{"formula": "reaction 1/2 [IrCl3]2(g) + 3/2 H2(g) → Ir(s) + 3 HCl(g)", "xc": "optB88-vdW//rev-vdW-DF2", "remark": "this method missed its lab check, putting depositions too far uphill", "ΔE_rxn (electronic) [eV]": -1.69, "reaction Gibbs energy at 200 °C with all gaseous species at partial pressures of 1 bar [eV]": -2.38, "reaction Gibbs energy at 300 °C with all gaseous species at partial pressures of 1 bar [eV]": -2.52, "reaction Gibbs energy at 400 °C with all gaseous species at partial pressures of 1 bar [eV]": -2.66}
{"formula": "gas-phase dissociative ionization e⁻ + EtSH → CH2CH2SH⁺ (rearranged) + H + 2 e⁻", "case": "parent molecule: ethanethiol", "xc": "r2SCAN-D4//ωB97X-D3(BJ)", "remark": "not checked against measurements", "reaction threshold energy from thermochemistry at 0 K [eV]": 10.83}
{"formula": "aqueous conversion of [In(C4H13N3)(H2O)3]³⁺ (distorted octahedral, singlet, ligand bound by 3 amine N) to [In(C4H13N3)(H2O)4]³⁺ (capped trigonal prismatic, singlet, ligand bound by 3 amine N)", "case": "balanced by liquid water; ligand, in any protonation state: diethylenetriamine", "xc": "LC-ωPBE-D3(BJ)/SMD//B3LYP-D4 with no outer waters", "remark": "not checked against measurements", "standard Gibbs energy change (ΔG°, 25 °C) [kJ/mol]": 22.3}
{"formula": "β-Si3N4(0001) surface with 6.0 NH2 and 6.0 NH groups per nm²", "case": "C atom (bonded to 2 H, C and Ga; one of 3 alike) of intact adsorbed GaEt3, surface coverage 0.67 nm⁻²", "xc": "r2SCAN+rVV10", "d_C-H [angstrom]": 1.10, "bonded C–C distance [angstrom]": 1.53, "d_C-Ga [angstrom]": 1.99, "z − z(top heavy atom of the adsorbate-free surface) [angstrom]": 2.6}